{"formula": "W2As3", "sg": "No. 12", "case": "tungsten-site lithium (6-fold site), site fraction 1/12", "xc": "GGA-PBEsol", "density of states within about 0.4 eV of the Fermi energy [states/eV per atom]": 0.385}
{"formula": "Sc4SiTe3", "sg": "I4/mmm", "case": "(100) surface, 8.5 Å film", "xc": "r²SCAN", "surface energy γ [J/m^2]": 0.47}
{"formula": "SrMgAlSi3", "sg": "No. 156", "xc": "HSE", "density of states within about 0.4 eV of the Fermi energy [states/eV per atom]": 0.293}
{"formula": "Zr7NbNi", "sg": "No. 42", "xc": "r²SCAN", "mean nearest-neighbour (NN) distance of niobium for a coordination number of 12 [Å]": 3.054}
{"formula": "Hf2TaAu", "sg": "No. 123", "xc": "HSE", "theoretical band-gap energy [eV]": 0.00}
{"formula": "CuBC4N4", "sg": "No. 215", "case": "carbon-site zinc, site fraction 1/16", "xc": "PBEsol+DMFT", "largest local d moment surviving at long times in the paramagnet [μB]": 0.007, "maximum equal-time d-shell moment [μB]": 0.239}
{"formula": "CsZnI3", "sg": "C2/m", "xc": "MACE-MPA-0 (machine-learned potential)", "bulk modulus B_0 [GPa]": 5}
{"formula": "SnPt2S2Se4", "sg": "P3m1", "case": "neutral S-on-Pt antisite (next to 6 Se), 36-atom cell", "xc": "HSE06+D3(BJ)", "theoretical width of the largest electronic gap close to E_F [eV]": 0.310, "theoretical energy gap between occupied and unoccupied states [eV]": 0.310}
{"formula": "Ta3V3Rh2", "sg": "No. 155", "case": "neutral tantalum vacancy, 32-site supercell, all Δμ = 0 relative to the elemental phases", "xc": "rev-vdW-DF2", "remark": "doubtful: it includes the strain energy of another functional's geometry", "defect formation enthalpy ΔH_f [eV]": 3.51}
{"formula": "Sc8Co3Au3Cu2", "sg": "No. 139", "xc": "GGA-PBEsol", "density of states within about 0.4 eV of the Fermi energy [states/eV per atom]": 0.737, "mixing enthalpy with respect to P4/mmm Sc4Au3Cu and P4/mmm Sc4Co3Cu [meV atom⁻¹]": 48.52}
{"formula": "CrGa2Sb2 (010)", "sg": "No. 72", "case": "11.7 Å thick film", "xc": "HSE", "remark": "doubtful: it includes the strain energy of another functional's geometry", "surface energy γ [J/m^2]": 0.27}
{"formula": "Zn3Al2Sn3N8", "sg": "No. 6", "case": "neutral nitrogen vacancy (site 3 of 8), 32-atom simulation cell", "xc": "r²SCAN", "density of states within about 0.4 eV of the Fermi energy [states/eV per atom]": 0.117}
{"formula": "Co6GaAl5", "sg": "Cmmm", "case": "(010) surface, 12.0 Å film", "xc": "GGA-PBEsol", "surface energy γ [J/m^2]": 2.37}
{"formula": "Ga4Al2As3P3", "sg": "No. 5", "xc": "GGA-PBEsol", "mean atomic volume [Å³/atom]": 21.4}
{"formula": "BaPt4B4 (001)", "sg": "No. 87", "case": "7.0 Å thick film", "xc": "GGA-PBEsol", "remark": "doubtful: this method may have relaxed the cell to another structure than the given one", "density of states within about 0.2 eV of the Fermi energy [states/eV per atom]": 0.364}
{"formula": "CdCo2F6 (10-10)", "sg": "No. 162", "case": "17.9 Å thick film", "xc": "GGA-PBEsol", "remark": "doubtful: the cells may be in different spin or electronic states, so their differences needn't come from the stated change", "surface energy γ [J/m^2]": 0.71}
{"formula": "Cs3K2RbS6", "sg": "Imm2", "xc": "GGA-PBEsol", "remark": "doubtful", "directionally averaged hole effective mass (harmonic mean) [m_0]": 2.971}
{"formula": "AgBO2", "sg": "No. 122", "xc": "GGA-PBEsol", "remark": "without LO-TO splitting", "highest phonon wavenumber at q = 0 (without LO–TO splitting) [cm-1]": 943}
{"formula": "Sc2IrPt", "sg": "No. 65", "xc": "r2SCAN+SOC", "density of states within about 0.4 eV of the Fermi energy [states/eV per atom]": 0.476}
{"formula": "Au3Ag2Sn3 (11-20)", "sg": "No. 193", "case": "8.2 Å thick film", "xc": "GGA-PBEsol", "remark": "doubtful: the cells may differ in a second way, such as a distortion that only some of them made, so their differences needn't come from the stated change", "surface energy γ [J/m^2]": 0.63}
{"formula": "Co4NiAl5", "sg": "P4/mmm", "xc": "DFT-LDA", "remark": "doubtful: it includes the strain energy of another functional's geometry", "formation energy [eV atom⁻¹]": -0.63}
{"formula": "h-TiAl2", "xc": "GGA-PBEsol", "density of states within about 0.4 eV of the Fermi energy [states/eV per atom]": 0.484}
{"formula": "Mg2Pt3Al (010)", "sg": "No. 65", "case": "6.2 Å thick film", "xc": "GGA-PBEsol", "vacuum work function [eV]": 4.46}
{"formula": "TaMo7", "sg": "No. 123", "case": "neutral molybdenum-on-tantalum antisite, 32-atom simulation cell", "xc": "GGA-PBEsol", "density of states within about 0.4 eV of the Fermi energy [states/eV per atom]": 0.571}